Calculated properties

| formula | space group | method | F adsorption energy (HSE06+D4) [eV] |
|---|---|---|---|
| Cd2Zr3O8(100) surface | C2/m | the study of adsorption in HSE06+D4 (starting from r2SCAN's structures) | 2.47 |